hexagonal tungsten disulfide (WS2) [P63/mmc, No. 194], at a pressure of 3 GPa
functional: GGA-PBEsol
remark: doubtful: it includes the strain energy of another functional's geometry
enthalpy difference with respect to the R3m structure: -0.87 meV/atom